Calculations on TiTaSi$_4$ (F222, orthorhombic) (-1.5% (001) biaxial strain) with PBE yield a near-Fermi-level density of states (DOS, window half-width ≈ 0.2 eV) of 0.274 states/eV per atom, an E(ε) − E(0) of 7.711 meV atom⁻¹ and a mean in-plane stress (negative in compression) of -5.619 GPa.
With BLYP, we obtain for Ta$_5$Al$_2$C$_3$ (R$\bar{3}$m, rhombohedral) (+2% (0001) biaxial strain) a near-Fermi-level density of states (DOS, window half-width ≈ 0.2 eV) of 0.288 states/eV per atom.
With PBEsol, we obtain for SiC (I$\bar{4}$m2, tetragonal) (remark: doubtful) a near-Fermi-level density of states (DOS, window half-width ≈ 0.2 eV) of 0.224 states/eV per atom.
Calculations on a 2D sheet of TaTiMo$_2$Se$_8$ with r2SCAN yield a near-Fermi-level density of states (DOS, window half-width ≈ 0.2 eV) of 0.445 states/eV per atom.
Calculations on AgNi2Sn (Pmm2) with PBEsol (remark: doubtful) yield a near-Fermi-level density of states (DOS, window half-width ≈ 0.2 eV) of 0.596 states/eV per atom.
Calculations on PtCoOSe (R3m, rhombohedral) (-3.6% (10$\bar{1}$0) biaxial strain, out-of-plane dimension fixed) with PBE yield a near-Fermi-level density of states (DOS, window half-width ≈ 0.2 eV) of 0.396 states/eV per atom, an average Fermi velocity of 3.489 10⁵ m/s and a mean in-plane stress (negative in compression) of -18.59 GPa.
With LDA, we obtain for CdCrS$_2$ (R3m, rhombohedral) (keeping the CdCrSe$_2$ lattice) a near-Fermi-level density of states (DOS, window half-width ≈ 0.2 eV) of 0.604 states/eV per atom, an average Fermi velocity of 2.465 10⁵ m/s, a DOS spin polarization near E$_F$ of 100 % and a largest atomic spin magnetic moment of 3.746 μ_B.
Calculations on RhAl$_3$Cu$_2$ (P4mm, tetragonal) (under an applied pressure of 1.5 GPa) with PBE yield a near-Fermi-level density of states (DOS, window half-width ≈ 0.2 eV) of 0.360 states/eV per atom.